Simulation summary

Sc2AlN3 [P21/m]
functional: DFT-HSE06
computed direct band gap: 1.502 eV

NaAgF2 [R-3m], (100) surface plane, d_slab = 13.6 Å
functional: HISS+SOC
computed direct band gap: 4.468 eV

Bi2SSeI2 [Pm], sheet, 2 layers
functional: r²SCAN+rVV10
computed direct band gap: 2.152 eV

ordered InP0.2As0.8 [Imm2], (100) surface plane, d_slab = 8.5 Å
functional: DFT-HSE06
computed direct band gap: 1.563 eV

BaMg2S3 [Immm], (010) surface plane, d_slab = 12.9 Å
functional: HSEsol
computed direct band gap: 2.706 eV

ordered In0.5Al0.5As0.25Sb0.75 [P3m1], (11-20) surface plane, d_slab = 11.0 Å
functional: DFT-r2SCAN
computed direct band gap: 1.192 eV

Cs2CaCd2S4 [C2/m], (010) surface plane, d_slab = 8.4 Å
functional: HSE12
computed direct band gap: 2.701 eV

CsGaH4 [Pnma], (100) surface plane, d_slab = 9.9 Å
functional: vdW-DF-cx
remark: doubtful: the cells may differ in a second way, such as a distortion that only some of them made, so their differences needn't come from the stated change
computed direct band gap: 5.042 eV

K3Cl2I [P-3m1]
functional: DFT-HSE06
computed direct band gap: 4.678 eV
hole conductivity effective mass (directional harmonic mean): 1.294 m0

Li2O [P42/mnm], (001) surface plane, d_slab = 4.6 Å
functional: GW (G0W0 from PBEsol)
computed direct band gap: 5.325 eV

YScInN3 [Pmmn], (010) surface plane, d_slab = 11.8 Å
functional: DFT-r2SCAN
computed direct band gap: 1.778 eV

BiAsS3 [Pnma], (010) surface, 7.5 Å film
functional: DFT-HSE06
computed direct band gap: 1.969 eV

YHBrI [P-3m1], two-dimensional (2D) nanosheet, 3L
functional: HISS+SOC
computed direct band gap: 4.435 eV
hole conductivity effective mass (directional harmonic mean): 0.932 m0

SrHI [P4/nmm], two-dimensional (2D) nanosheet, 2L
functional: HSE06+D3
computed direct band gap: 4.763 eV

NaMg2AlS4 [I-42m], (100) surface plane, d_slab = 9.0 Å
functional: HISS
computed direct band gap: 3.503 eV

PdSeI2 [P-1], (010) surface plane, d_slab = 12.8 Å
functional: DFT-HSE06
computed direct band gap: 0.867 eV